HSE06 run on CdPSe2S, Br incorporated on the Se sublattice in a sheet, 1 out of 12 finished: computed max. energy gap near E_F = 1.539 eV, computed electronic gap between occupied and empty levels = 0.000 eV
GW (G₀W₀@r2SCAN) run on lead cadmium mercury selenide (PbCd2Hg2Se5) (space group P1, no. 1) finished: computed max. energy gap near E_F = 1.502 eV, computed electronic gap between occupied and empty levels = 1.502 eV
HSE06 run on scandium silver platinum oxide (ScAgPtO4) (space group Imma, no. 74) finished: computed max. energy gap near E_F = 2.336 eV, computed electronic gap between occupied and empty levels = 2.336 eV
HSE06 run on InAsO4 (space group I41/amd, no. 141) finished: computed max. energy gap near E_F = 3.747 eV, computed electronic gap between occupied and empty levels = 3.747 eV
r2SCANh run on strontium zirconium lead oxide (Sr2ZrPbO6) (space group P21/c, no. 14) finished: computed max. energy gap near E_F = 3.739 eV, computed electronic gap between occupied and empty levels = 3.739 eV
AM05 run on Ba5Bi2OSe (space group P4/mmm, no. 123), Sb incorporated on the Se sublattice, 1 out of 4 finished: computed max. energy gap near E_F = 0.675 eV, computed electronic gap between occupied and empty levels = 0.000 eV
HSE06 run on Cs2NpBr6 (space group Fm-3m), K substituting for Cs, 1 in 8 (remark: doubtful) finished: computed max. energy gap near E_F = 3.035 eV, computed electronic gap between occupied and empty levels = 3.035 eV
revM06 run on Al2CO (space group P-4m2), Si substituting for C, 1 in 8 finished: computed max. energy gap near E_F = 2.583 eV, computed electronic gap between occupied and empty levels = 2.583 eV
HSE06 run on Ag4SSe (space group P4mm, no. 99), Zn incorporated on the Ag sublattice, 1 out of 16 finished: computed max. energy gap near E_F = 1.595 eV, computed electronic gap between occupied and empty levels = 0.000 eV
HSE06 run on CuIn3P2Te2 (space group P-4m2, no. 115) finished: computed max. energy gap near E_F = 0.805 eV, computed electronic gap between occupied and empty levels = 0.805 eV
HSE06 run on In2Si2O7 (space group C2/m), Ru substituting for In, 1 in 6 finished: computed max. energy gap near E_F = 2.462 eV, computed electronic gap between occupied and empty levels = 2.462 eV, total spin magnetic moment of the cell = 1 μB, largest local spin magnetic moment μ_spin = 0.734 μB
mBEEF run on CuAlSSe (space group I212121), Sn substituting for Al, 1 in 8 finished: computed max. energy gap near E_F = 0.885 eV, computed electronic gap between occupied and empty levels = 0.000 eV